Calculated properties

compound; system; method; remark; result
m-Hf₀.₅Zr₀.₅O₂ (001) slab in vacuum (P21/c, 6 cation layers); Hf and Zr in alternate planes, 2×1 cell, bare, doped with 1 La for Hf and 1 F for O per 53 Å² cell, dopants in the outermost cation layer at the face with the lower vacuum level before doping; r2SCAN+rVV10; not checked against measurements; "average effective coordination number of La 4.0; avg. bond length (La) 2.321 angstrom; mean La Bader charge 2.18 e; average number of cation neighbors of F 2; avg. bond length (F) 2.370 angstrom; mean F Bader charge -0.79 e"
substrate-free HfO₂ film with a thickness of 6 cation layers, cut parallel to the (111) plane of the polar Pca21 crystal; P along [001], 1×2 supercell, 2 each of OH⁻ on the (+) polar surface and H⁺ on the (−) polar surface, Hf-site doping with 2 La plus 1 O vacancy per 90 Å² supercell, La in cation layer 1 counted from the (−) surface; r2SCAN+rVV10; "not checked against measurements; includes a lasting rearrangement of the host"; "average effective coordination number of La 6.0; avg. bond length (La) 2.425 angstrom; mean La Bader charge 2.19 e; La–La nearest-neighbour separation 7.18 angstrom; nearest oxygen vacancy–lanthanum distance 3.36 angstrom; mean change of the bond vectors well away from the dopants 0.00 angstrom"
a free-standing (111) film of 6 cation layers cut from cubic (fluorite, Fm-3m) CeO2; 1×2 cell, bare, doped with 2 La for Ce and 1 O vacancy per 102 Å² cell, dopants in the middle layers; r2SCAN+rVV10; not checked against measurements; "average effective coordination number of La 7.8; avg. bond length (La) 2.468 angstrom; mean La Bader charge 2.15 e; La–La nearest-neighbour separation 3.82 angstrom; nearest oxygen vacancy–lanthanum distance 4.49 angstrom; mean change of the bond vectors well away from the dopants 0.02 angstrom"